Calculated properties

- AsCl5 [P21/c], on the lattice of SbCl5: optPBE-vdW (remark: doubtful) mh* (harmonic average over directions) 4.878 m_0
- LuKTe₂ [R-3m]: r2SCAN mh* (harmonic average over directions) 0.333 m_0, polycrystalline shear modulus in the Voigt-Reuss-Hill approximation 20.58 GPa, polycrystalline Young's modulus (Hill) 50.73 GPa, elastic modulus C11 64.69 GPa, elastic modulus C12 16.54 GPa
- C8H8N2O2 [C2/c], at 3 GPa: r²SCAN+D3(BJ) (remark: doubtful) mh* (harmonic average over directions) 2.519 m_0
- C16H24B2P2 [P-1]: r²SCAN+D3(BJ) mh* (harmonic average over directions) 2.124 m_0
- ZnLi₂Br₂I₂ [P1], +2% axial strain in the [010] direction: GLLB-SC mh* (harmonic average over directions) 1.354 m_0
- Cs2HgSe2 [C2/m]: HSE06 (remark: doubtful) mh* (harmonic average over directions) 1.314 m_0
- C4H10 [P21/c], -3.6% biaxial strain in the (001) plane: HSE06+D3 (remark: doubtful) mh* (harmonic average over directions) 2.672 m_0
- scandium(III) sulfide [Fddd], under an applied pressure of 1.5 GPa: r²SCAN+D3(BJ) mh* (harmonic average over directions) 0.451 m_0
- In3GaSe3S [R3m], +1.2% shear strain between [11-20] and [0001]: rev-vdW-DF2 (remark: doubtful: the gap is so narrow that the bands may be inverted) mh* (harmonic average over directions) 0.096 m_0
- W3S2Se4 [P3m1], +1.5% uniaxial strain along [11-20]: LDA mh* (harmonic average over directions) 0.909 m_0
- AlAuSe₂ [I-42d]: mTASK mh* (harmonic average over directions) 0.465 m_0
- PbGe2Se2Te [P3m1]: LDA mh* (harmonic average over directions) 0.094 m_0
- GaAl₃PAs₃ [Cm]: PBEsol mh* (harmonic average over directions) 0.225 m_0
- BaPbTi2O6 [Pmm2], on the lattice of BaPbSn2O6: PBEsol mh* (harmonic average over directions) 1.115 m_0
- CaSe2 [C2/c]: TM (remark: doubtful) mh* (harmonic average over directions) 1.054 m_0
- TaBiCa₂O₆ [Fm-3m]: PBEsol mh* (harmonic average over directions) 0.339 m_0